First-principles data

| formula | method | remark | result |
|---|---|---|---|
| trigonal La2O3 (0001)/monoclinic La2SiO5 (100) stack | r²SCAN+rVV10 | - | work of separation 1.08 J/m²; shortest distance across 2.34 Å; interface dipole 1.08 eV |
| NaTaO3/KTaxNb1−xO3 (x = 0.75), pseudomorphic on Ba0.5Sr0.5TiO3(001) | a dielectric-dependent hybrid + SOC | this method failed a lab check: barrier for electrons | electron barrier from the first layer into the second -0.651 eV |
| P-4m2 AlInAs2(100) [zincblende (110)] on P-4m2 InGaAs2(112) [zincblende (110)], fit 3 | r²SCAN+rVV10 | - | work of separation 1.69 J/m²; shortest distance across 2.46 Å; interface dipole 0.12 eV |
| orthorhombic ZrO2 (210)/cubic Al (111) stack | r²SCAN+rVV10 | this method missed its lab check | static permittivity of the film along the normal 22.6 |
| orthorhombic LaInO3 (100)/orthorhombic HfGeTe4 (010) stack | r²SCAN+rVV10 | - | work of separation 0.40 J/m²; shortest distance across 2.74 Å; interface dipole -0.02 eV |
| interface between Na (110) and Sr-ended orthorhombic perovskite-structured SrHfO3 (101) | r²SCAN+rVV10 with HSE06 band edges | - | electron barrier 1.86 eV |
| ReB2/ZnS (001) | r2SCAN | - | interface energy 2.82 J/m² |
| cubic CoSi2 (111)/orthorhombic GeS (100) stack | r²SCAN+rVV10 | this method failed a lab check: work of separation | work of separation 0.70 J/m² |